Calculated properties

Compound, Method, Remark, Result
splitting of chemisorbed Ru(CH2CHCHCH) into a ruthenium adatom and adsorbed CH2CHCHCH on Ru(10-15), harmonic transition-state theory on r2SCAN+rVV10//rev-vdW-DF2, the same calculation in rev-vdW-DF2 missed its lab check on barriers, "log10 of the forward rate constant in s⁻¹ (200 °C) 7.5; log10 of the forward rate constant in s⁻¹ (300 °C) 8.4; log10 of the forward rate constant in s⁻¹ (400 °C) 9.1; log10 of the backward rate constant in s⁻¹ (300 °C, per site at unit coverages) 11.2"
elementary step SiCl(CH3)3* + * → SiCl(CH3)2* + CH3* on Mo(110), harmonic transition-state theory on optB88-vdW//rev-vdW-DF2, "the same calculation in rev-vdW-DF2 missed its lab check on barriers; the path may rise further; only an estimate, as no saddle converged; a reactant or product has no intact minimum; further bonds break past the saddle", log10 of the forward rate constant in s⁻¹ (200 °C) 6.8; log10 of the forward rate constant in s⁻¹ (300 °C) 7.6; log10 of the forward rate constant in s⁻¹ (400 °C) 8.2; log10 of the reaction probability per collision from the gas (300 °C) -1.9